Calculations on RbYbO2 (R-3m) with r2SCAN yield a rigidity modulus of 54.3 GPa, a Young's modulus of elasticity of 136 GPa, a transverse contraction ratio of 0.25, a mass density of 7.35 g/cm³, a bulk modulus under hydrostatic loading of 90.4 GPa and a universal anisotropy index A^U of 0.74. When RbYbO2 (R-3m) is measured, the density is 7.4 g/cm³.
Calculations on SiAs2Te4 (R-3m) with r²SCAN+rVV10 yield a bulk/shear modulus ratio of 1.36, a P-wave velocity V_P of 3.61 km/s, a speed of sound (transverse waves) of 2.20 km/s, an average sound speed v_avg of 2.43 km/s, a Θ_D of 242 K and a lower limit of lattice thermal conductivity of 0.50 W/mK.
Calculations on AgMnOTe (P4/nmm) with r2SCAN (remark: metallic, and in good metals electrons carry most of the heat) yield a bulk/shear modulus ratio of 2.90, a P-wave velocity V_P of 3.93 km/s, a speed of sound (transverse waves) of 1.91 km/s, an average sound speed v_avg of 2.14 km/s, a Θ_D of 236 K and a lower limit of lattice thermal conductivity of 0.59 W/mK.
With r2SCAN, we obtain for Ag2ZnSbS4 (I-4) an average partial charge on silver by Bader partitioning of 0.44 e, an average partial charge on zinc by Bader partitioning of 0.96 e, an average partial charge on antimony by Bader partitioning of 1.35 e and an average partial charge on sulfur by Bader partitioning of -0.80 e.
Calculations on MnNiCuAl (F-43m) with r2SCAN yield a d ln μ/d ln V of the magnetic moment μ of 0.46 and a bulk modulus under hydrostatic loading of 147 GPa.
Calculations on BaAcAg4 (P6/mmm) with r2SCAN yield a DOS(E_F) of 0.62 per eV per atom.
With r2SCAN, we obtain for Yb2CdGe2 (P4/mbm) a DOS(E_F) of 0.83 per eV per atom.
With r2SCAN, we obtain for Mn3RhS6 (R-3) a 3d-projected electron count per Mn site in the occupied bands of 5.3, a Mn 3d-band center vs. E_F (occupied states) of -3.52 eV, a 4d-projected electron count per Rh site in the occupied bands of 7.8, a Rh 4d-band center vs. E_F (occupied states) of -3.19 eV, a 3p-projected electron count per S site in the occupied bands of 4.6 and a S 3p-band center vs. E_F (occupied states) of -3.84 eV.
With HSE06, we obtain for CsPo2O6 (Fd-3m) a bandgap calculated with spin–orbit coupling (SOC) of 0.00 eV.
Calculations on TiTaInC (P-3m1) with r2SCAN yield a 3d-projected electron count per Ti site in the occupied bands of 2.8, a Ti 3d-band center vs. E_F (occupied states) of -2.35 eV, a 5d-projected electron count per Ta site in the occupied bands of 3.9, a Ta 5d-band center vs. E_F (occupied states) of -3.47 eV, a 5s-projected electron count per In site in the occupied bands of 1.1 and an In 5s-band center vs. E_F (occupied states) of -5.90 eV.
Calculations on CsK3ZnSb2 (P6_3/mmc) with r²SCAN+rVV10 yield a magnitude of C_Q(Zn) of 44.7 MHz, a highest-frequency Zn NQR line of 13.4 MHz, a main component V_zz of the EFG tensor at Sb of 10.7 ×10²¹ V/m², an EFG asymmetry parameter η at the Sb site of 0.00, a magnitude of C_Q(Sb) of 140 MHz and a highest-frequency Sb NQR line of 42.1 MHz.
With r2SCAN, we obtain for Gd4BC2Br3 (P2_1/m) an imaginary part of the interband dielectric function at 0.5 eV of 11, an imaginary part of the interband dielectric function at 0.75 eV of 5.0, an imaginary part of the interband dielectric function at 1 eV of 5.2, an imaginary part of the interband dielectric function at 1.25 eV of 4.0, an imaginary part of the interband dielectric function at 1.5 eV of 3.3 and an imaginary part of the interband dielectric function at 2 eV of 4.5.
With r2SCAN, we obtain for SrZrPt2 (P4/mmm) a strontium 4d density of states at the Fermi energy per eV per strontium atom of 0.39, a zirconium 4d density of states at the Fermi energy per eV per zirconium atom of 0.83 and a platinum 5d density of states at the Fermi energy per eV per platinum atom of 0.18.
With r2SCAN, we obtain for LaNiZnSn2 (P4/nmm) a bare intraband plasma frequency ħω_p of 4.06 eV, a lowest principal unscreened plasma frequency of 2.57 eV, a lowest plasmon energy of 13.43 eV, an α_s (opaque sample) of 45 %, a light transmittance τ_v of a 10 nm layer of 25 % and a width of the photon-energy range with hyperbolic dispersion of 0.00 eV.
Calculations on SrCrP2O7 (P2_1/c) with HSE06 yield a calculated E_g (direct) of 4.55 eV.
Calculations on La12AlGe5 (Immm) with r2SCAN yield a mean combined spin moment of each Al atom and the polarization it induces of 0.02 μB.
Calculations on NiMnCl4 (P2/m) with r²SCAN+U+rVV10 yield a main component V_zz of the EFG tensor at Ni of -0.27 ×10²¹ V/m², an EFG asymmetry parameter η at the Ni site of 0.58, a magnitude of C_Q(Ni) of 1.07 MHz, a highest-frequency Ni NQR line of 0.565 MHz, a main component V_zz of the EFG tensor at Mn of -0.94 ×10²¹ V/m² and an EFG asymmetry parameter η at the Mn site of 0.99.
Calculations on Ti8Co2Bi (C2/m) with r2SCAN yield a formation energy per atom of -0.2 eV per atom.
Calculations on Mn3Ge5 (P-4n2) with r2SCAN yield a formation energy per atom of 0.0 eV per atom.
With r2SCAN, we obtain for Mg5PdZn2 (I4/mcm) a ρλ figure of merit along the worst transport axis of 14.2 ×10⁻¹⁶ Ω m².
Calculations on Y9Al3O2 (P-3m1) with r2SCAN yield a saturation magnetisation μ_0M_s of 0.10 T and a spin polarization ratio at the Fermi level of 15 %.
Calculations on In7Br9 (Pa-3) with r²SCAN+rVV10 yield an average QTAIM atomic volume of In of 27.2 Å³ and an average QTAIM atomic volume of Br of 33.9 Å³.
With r2SCAN, we obtain for HfFeIrGa (F-43m) a bulk/shear modulus ratio of 1.89, a P-wave velocity V_P of 4.79 km/s, a speed of sound (transverse waves) of 2.66 km/s, an average sound speed v_avg of 2.97 km/s, a Θ_D of 361 K and a lower limit of lattice thermal conductivity of 0.94 W/mK.
With r2SCAN, we obtain for Hg3AsO4 (P2_1/c) a main component V_zz of the EFG tensor at As of -3.38 ×10²¹ V/m², an EFG asymmetry parameter η at the As site of 0.60, a magnitude of C_Q(As) of 25.4 MHz and a highest-frequency As NQR line of 13.5 MHz.
With r2SCAN, we obtain for Cm(HF)(BF4)2F (P2_1/m) a first-neighbor distance r(H–F) of 0.96 Å, a first-neighbor distance r(B–F) of 1.36 Å and a closest curium–fluorine separation of 2.24 Å.
With r²SCAN+rVV10, we obtain for AgSn2SbTe4 (P2/m) (remark: metallic, and in good metals electrons carry most of the heat) a bulk/shear modulus ratio of 2.40, a P-wave velocity V_P of 3.43 km/s, a speed of sound (transverse waves) of 1.78 km/s, an average sound speed v_avg of 1.99 km/s, a Θ_D of 192 K and a lower limit of lattice thermal conductivity of 0.41 W/mK.
Calculations on ScRhZn (P-62m) with r2SCAN yield a calculated band-gap energy of 0.0 eV.
Calculations on LiFeAlF6 (P4_2nm) with r²SCAN+U yield an asymptotic Curie temperature of -0.58 K.
Calculations on Ca2Ir3Si5 (C2/c) with r2SCAN yield an imaginary part of the interband dielectric function at 3 eV of 10 and an imaginary part of the interband dielectric function at 5 eV of 11.
With r2SCAN, we obtain for NiCu4Zn4 (I4/mmm) an imaginary part of the interband dielectric function at 0.5 eV of 38, an imaginary part of the interband dielectric function at 0.75 eV of 13, an imaginary part of the interband dielectric function at 1 eV of 6.0, an imaginary part of the interband dielectric function at 1.25 eV of 7.1, an imaginary part of the interband dielectric function at 1.5 eV of 11 and an imaginary part of the interband dielectric function at 2 eV of 12.
Calculations on InCr2Te4 (Fd-3m) with r²SCAN+rVV10 yield an atomic volume of 29 Å³ per atom.
With r2SCAN, we obtain for Na3Pu2VSe6 (C2/m) a 6d-projected electron count per Pu site in the occupied bands of 2.2, a 5f-projected electron count per Pu site in the occupied bands of 5.2, a Pu 5f-band center vs. E_F (occupied states) of -1.09 eV, a 3d-projected electron count per V site in the occupied bands of 3.6, a V 3d-band center vs. E_F (occupied states) of -1.20 eV and a 4p-projected electron count per Se site in the occupied bands of 4.7.